| crystal | symmetry | functional | remark | calculated electronic band gap [eV] |
|---|---|---|---|---|
| C15H20O2 | Cc, no. 9 | HSE06 | - | 5.0 |
| KEuGe2O6 | C2/c, no. 15 | HSE06 | - | 3.3 |
| CdInPSe | R3m, no. 160 | HSE06 | - | 1.4 |
| C24H32N2O4 | P-1 | HSE06 | - | 3.5 |
| Na3ErBi2Se6 | C2/m, no. 12 | HSE06 | 4f levels left out | 2.4 |
| MgAlBO4 | Pnma | GW (G₀W₀@r2SCAN) | - | 9.9 |
| C17H13FN2OS | P-1 | r2SCAN+rVV10 | - | 1.9 |
| Ag6ScF12 | R-3 | HSE06 | - | 0.2 |
| InTaO4 | Cmmm, no. 65 | HSE06 | - | 4.1 |
| Ce3BeCrS7 | P63, no. 173 | HSE06 | - | 2.1 |
| SrSnTeO6 | P-31c | HSE06 | - | 4.6 |
| PtH2Br4 | P-1, no. 2 | HSE06 | - | 2.8 |